DFT results

4H-carborundum, silicon-site gold (Au_Si), substitutional site 2b, coordination number 4 with C ligands, mean bond length at the site 1.89 Å by G0W0@r2SCAN + r2SCAN relaxation energies (remark: spin-orbit coupling matters here, and is left out; less sure for a partly filled d or f shell; an unsure finite-size correction; the host's gap may be too narrow; not converged with the cell's size; not checked against measurements) -> (2-/3-) thermodynamic transition level above the valence band edge 2.82 eV
baddeleyite-type hafnium(IV) oxide, carbon-hydrogen pair (C_O–H_i), ground-state structure at each charge state q by DD-r2SCAN (remark: its two charges lie on unlike sites or axes; not checked against measurements) -> (+/-) thermodynamic transition level above the valence band edge 3.33 eV, pressure coefficient of ε(+1/-1) − E_V 18 meV/GPa, pressure coefficient of the depth of the (+1/-1) charge transition level below the conduction band edge -10 meV/GPa
Al on Mo's site in free-standing monolayer 2H-MoS2 by HSE06 (remark: such values missed their lab check) -> (0/-) thermodynamic transition level above the valence band edge 1.26 eV, (0/-) thermodynamic transition level below the conduction band edge 0.96 eV, defect level ε(0/-1) with respect to the vacuum level -5.11 eV
β-Si3N4 (P63/m), Rh on Si's site, net spin 0 μB at charge +1 and 1 μB at charge 0 by HSE06 -> (+/0) thermodynamic transition level above the valence band edge 1.10 eV, (+/0) thermodynamic transition level below the conduction band edge 4.67 eV
m-zirconium(IV) oxide, oxygen vacancy (V_O), O site with 4 Zr ligands, mean bond length 2.21 Å, net spin moment 0 μB when the charge is 0 and 1 μB when it is -1 by DD-r2SCAN -> (0/-) thermodynamic transition level above the valence band edge 5.40 eV, (0/-) thermodynamic transition level below the conduction band edge 0.61 eV
diamond cubic Si (Fd-3m), interstitial vanadium (V, which isn't a vacancy), in its lowest form at each charge by HSE06 (remark: the spin is unsure) -> (2+/+) thermodynamic transition level above the valence band edge 0.43 eV, pressure coefficient of ε(+2/+1) − E_V -8 meV/GPa, pressure coefficient of the depth of the (+2/+1) charge transition level below the conduction band edge -10 meV/GPa